Calculations on MgLuPt2Al2 [P-3m1] with hybrid DFT (HSE06) yield a calculated energy band gap of 0.00 eV.

With r2SCAN+rVV10, we obtain for hexagonal NbV3Hf2N6 [#187] (in the unit cell of Hf2Ta3NbN6) a calculated energy band gap of 0.00 eV.

With DFT (r2SCAN), we obtain for orthorhombic ZnMgSSe [#25] a calculated energy band gap of 2.65 eV.

With hybrid DFT (HSE06), we obtain for cubic GaIrHfMg [#216] a calculated energy band gap of 1.54 eV.

Calculations on tetragonal Pt10RhIr [#139] with optB86b-vdW yield a calculated energy band gap of 0.00 eV.

Calculations on tetragonal ZnPd2Zr3 [#99] with DFT (r2SCAN) yield a calculated energy band gap of 0.00 eV.

Calculations on cubic Al7Ni [#225] with vdW-DF-C09 yield a calculated energy band gap of 0.00 eV.

Calculations on GaAlN2 [R3m] (+1% biaxial strain in the (0001) plane) with hybrid DFT (HSE06) yield a calculated energy band gap of 3.92 eV.

With DD-r2SCANH, we obtain for trigonal Al5GaPAs5 [#156] (biaxial ε∥ = +1.2%, (0001) plane) a calculated energy band gap of 2.19 eV.

With HSE06+D3, we obtain for triclinic Hg3As2Br2 [#2] a calculated energy band gap of 1.38 eV.

With HSEsol, we obtain for trigonal Ti2Hf2C [#164] a calculated energy band gap of 0.00 eV.

With HSE12s, we obtain for monoclinic PbSnMgAs2 [#8] a calculated energy band gap of 0.00 eV.

With SCAN+rVV10, we obtain for Zr2GaN [P63/mmc] a calculated energy band gap of 0.00 eV.

Calculations on rhombohedral ZnGaInO4 [#160] with evGW0@PBEsol yield a calculated energy band gap of 3.26 eV. Measurements on ZnGaInO4 (R-3m) find a band gap of 3.5 eV (single crystal).

With DFT (r2SCAN), we obtain for Y3PtZn2 [P4/mmm] a calculated energy band gap of 0.00 eV.

Calculations on tetragonal ZrHfN2 [#141] with LDA+SOC yield a calculated energy band gap of 0.00 eV.